## hydroxylated α-Al2O3(0001) (15.3 bridging OH/nm²), band of the symmetric C-H stretch of CH3 bonded to Si (2 modes per cell) at the reacting site after the step O-H* + O-SiMe2(NMe2)* → (O)2SiMe2* + HNMe2 (earlier: SiMe2(NMe2)2 binds at O-H and loses NMe2 as HNMe2), cell area 1.4 nm²
r2SCAN+rVV10 results
remark: the product may have lower forms
bond length averaged over the stretching bonds: 1.095 Å
axial component of the bond's Cartesian interatomic force constant: 29.7 eV/Å²

## bare amorphous InGaZnO4, band of the antisymmetric Zn-O stretch of O bonded to Al and two Zn (one mode per cell) at the reacting site after the step AlMe2* → AlMe* + Me* (earlier: AlMe3 monomer dissociates at its bond to Me), cell area 1.2 nm²
r2SCAN+rVV10 results
remark: one small patch, and a learned potential made the glass; the product may have lower forms
bond length averaged over the stretching bonds: 1.933 Å
axial component of the bond's Cartesian interatomic force constant: 7.7 eV/Å²

## β-Si3N4(0001) (NH2: 6.0 nm⁻², NH: 6.0 nm⁻²), band of the antisymmetric Si-O stretch of O bonded to C and Si (one mode per cell) at the reacting site after the step N-H* + SiPh(OMe)3 → N-SiPh(OMe)2* + MeOH, cell area 1.5 nm²
rev-vdW-DF2 results
remark: the product may have lower forms
bond length averaged over the stretching bonds: 1.663 Å

## Q³ α-cristobalite SiO2(101) surface (4.9 SiOH nm⁻²), band of the O-H stretch of weakly hydrogen-bonded OH bonded to Si (one mode per cell) at the reacting site after the step O-SiMe3* + Sn(NMe2)4 → O-Sn(NMe2)3* + SiMe3(NMe2) (earlier: SiMe3(NMe2) binds at O-H and loses NMe2 as HNMe2), cell area 1.6 nm²
r2SCAN+rVV10 results
remark: the product may have lower forms
bond length averaged over the stretching bonds: 0.968 Å
axial component of the bond's Cartesian interatomic force constant: 47.2 eV/Å²
H···O hydrogen-bond length: 2.30 Å

## AlN(10-10) with NH2 and H coadsorbed one per site on all first-layer Al and N atoms respectively, band of the Al-N stretch of NH2 bonded to Al (mixed with the motion of the slab's own bonds; rock of NH2 bonded to Al; 5 modes per cell) at the reacting site after the step N-H* + HfCl4 → N-HfCl3* + HCl, cell area 0.9 nm²
r2SCAN+rVV10 results
remark: the product may have lower forms
bond length averaged over the stretching bonds: 1.819 Å

## GaN(10-10), with one NH2 on each top Ga and one H on each top N, band of the Ga-N stretch of NH2 bonded to Ga (4 modes per cell) at the reacting site before the step N-H* + HfCl4 → N-HfCl3* + HCl, 1.0 nm² cell
DFT (PBEsol) results
bond length averaged over the stretching bonds: 1.894 Å

## GaAs(110) with OH and H coadsorbed one per site on all first-layer Ga and As atoms respectively, band of the Mo-O stretch of O bonded to Ga and Mo (mixed with the Ga-O stretch of O bonded to Ga and Mo; one mode per cell) at the reacting site after the step O-H* + MoO2Cl2 → O-MoO2Cl* + HCl, cell area 1.4 nm²
r2SCAN+rVV10 results
remark: the product may have lower forms
bond length averaged over the stretching bonds: 1.798 Å
axial component of the bond's Cartesian interatomic force constant: 29.9 eV/Å²
band composition (share of the assigned motion): 63 %

## Si0.5Ge0.5(001)-2×1 (clean), band of the Si-Si stretch of SiH2 bonded to C and Si (mixed with the motion of the slab's own bonds; one mode per cell) at the reacting site after the step SiH3CH3(g) → SiH2CH3* + H* (at the two atoms of one dimer (bare Si and bare Si)), cell area 2.5 nm²
r2SCAN+rVV10 results
remark: the product may have lower forms
bond length averaged over the stretching bonds: 2.337 Å
axial component of the bond's Cartesian interatomic force constant: 9.0 eV/Å²
band composition (share of the assigned motion): 57 %

## Ru(0001), with a quarter layer of O in hcp hollows (2×2), band of the symmetric In-C stretch of CH3 bonded to In (one mode per cell) at the reacting site after the step InMe3 → InMe2* + Me*, 1.0 nm² cell
rev-vdW-DF2 results
remark: the product may have lower forms
bond length averaged over the stretching bonds: 2.140 Å

## (2×1) Si(001) with H termination everywhere else, band of the Si-H stretch of SiH bonded to Ge and two Si (one mode per cell) at the reacting site after the step Ge2H6(g) → Ge2H5* + H* (at the two atoms of one dimer (bare Si and bare Ge)), cell area 2.4 nm²
r2SCAN+rVV10 results
remark: the product may have lower forms
bond length averaged over the stretching bonds: 1.492 Å
axial component of the bond's Cartesian interatomic force constant: 16.1 eV/Å²

## (2×1) reconstruction of clean Ge(001), band of the antisymmetric P-H stretch of PH2 bonded to Ge (one mode per cell) at the reacting site after the step PH3(g) → PH2* + H* (at the two atoms of one dimer (bare Ge and bare Ge)), cell area 2.6 nm²
DFT (PBEsol) results
remark: the product may have lower forms
bond length averaged over the stretching bonds: 1.438 Å

## clean W(110) surface, band of the antisymmetric W-O stretch of O bonded to Mo and two W (one mode per cell) at the reacting site after the step MoO2Cl2 → MoO2Cl* + Cl*, cell area 1.1 nm²
rev-vdW-DF2 results
remark: the product may have lower forms
bond length averaged over the stretching bonds: 2.165 Å

## hydroxylated monoclinic HfO2(-111) with terminal and bridging OH densities of 2.3 and 2.3 nm⁻² respectively, band of the O-H stretch of hydrogen-bonded OH bonded to two Hf (the 2nd highest in wavenumber of 3 such; one mode per cell) at the reacting site after the step O-H* + TaCl5 → O-TaCl4* + HCl, cell area 1.3 nm²
DFT (PBEsol) results
remark: the product may have lower forms
bond length averaged over the stretching bonds: 1.020 Å

## hydroxylated monoclinic ZrO2(001), with 7.5 bridging OH per nm², band of the Zr-O stretch of OH bonded to two Zr (mixed with the bend of OH bonded to two Zr; one mode per cell) at the reacting site after the step O-H* + MoO2Cl2 → O-MoO2Cl* + HCl, 1.1 nm² cell
rev-vdW-DF2 results
remark: the product may have lower forms
bond length averaged over the stretching bonds: 2.155 Å

## clean Al(111) surface, band of the Al-F stretch of F bonded to Al and Mo (the lower in wavenumber of 2 such; 3 modes per cell) at the reacting site after the step MoF6 → MoF5* + F*, cell area 1.1 nm²
r2SCAN+rVV10 results
remark: the product may have lower forms
bond length averaged over the stretching bonds: 1.819 Å
axial component of the bond's Cartesian interatomic force constant: 9.1 eV/Å²

## TiN(111), with a full layer of F in the places of the next N, band of the symmetric Ti-F stretch of F bonded to three Ti (mixed with the motion of the slab's own bonds; the lower in wavenumber of 2 such; 11 modes per cell), 0.9 nm² cell
DFT (PBEsol) results
remark: an idealized termination
bond length averaged over the stretching bonds: 2.132 Å

## bare Ir(111), band of the symmetric Si-C stretch of CH3 bonded to Si (one mode per cell) at the reacting site before the step SiMe3* → SiMe2* + Me* (earlier: SiMe3(NMe2) dissociates at its bond to NMe2), 1.0 nm² cell
r2SCAN+rVV10 results
bond length averaged over the stretching bonds: 1.887 Å
axial component of the bond's Cartesian interatomic force constant: 13.1 eV/Å²